DFT results

crystal  symmetry  system  functional  remark  surface energy per unit area [J/m2]
Zr3CN(0001) surface  R-3  5.3 Å thick film  DFT-PBEsol  -  2.96
PdNiGeSi  Pmn21  (100) surface, 6.8 Å film  AM05  doubtful: it includes the strain energy of another functional's geometry  1.58